DFT results

Calculations on Hf2ZrTiO8 (P2/m) (+1.5% uniaxial strain along [001], other dimensions held) with PBEsol (remark: doubtful) yield an electron effective mass m* of 1.50 mₑ.
Calculations on monoclinic Mo2W2S7Se (Pm, No. 6) (-1% [010] uniaxial strain) with PBE+D3(BJ) yield an electron effective mass m* of 0.60 mₑ.
With PBE, we obtain for rhombohedral ScBiO3 (R3c, No. 161) ((0001) in-plane biaxial strain of -0.5%) an electron effective mass m* of 0.72 mₑ.
With PBEsol, we obtain for Sc3In2AlN6 (C2/m) (-1.6% biaxial strain in the (001) plane) an electron effective mass m* of 0.50 mₑ.
With PBE, we obtain for orthorhombic NaOH (Pbcm, No. 57) ((010) plane strained biaxially by +1.5%, remaining dimensions unchanged) an electron effective mass m* of 0.43 mₑ.
With r2SCAN+D3(BJ), we obtain for cinnabar (HgS) an electron effective mass m* of 0.55 mₑ. As measured, HgS (β, F-43m) has an electron mass of 0.028 m_e.
Calculations on tetragonal BaSrF4 (P4/mmm, No. 123) with r2SCAN+D3(BJ) yield an electron effective mass m* of 0.57 mₑ.
With optB88-vdW, we obtain for CuTaS3 (Pnma) (+2% biaxial strain in the (001) plane, other dimensions held) an electron effective mass m* of 1.11 mₑ.
With PW91, we obtain for rock salt AgBr ((111) plane strained biaxially by +1%, remaining dimensions unchanged) an electron effective mass m* of 0.20 mₑ. In the lab, unstrained AgBr (Fm-3m) shows an electron mass of 0.3 m_e (polaron mass, low magnetic field, approximate, cyclotron resonance).
With PBEsol, we obtain for rhombohedral AlInO3 (R32, No. 155) (+2.25% uniaxial deformation along [1-100], cell otherwise fixed) an electron effective mass m* of 0.25 mₑ.
Calculations on cubic Ge2ZrTiO6 (Fm-3m, No. 225) with PBE yield an electron effective mass m* of 0.28 mₑ.
Calculations on YLuF6 (P2/m) with PBE yield an electron effective mass m* of 0.54 mₑ.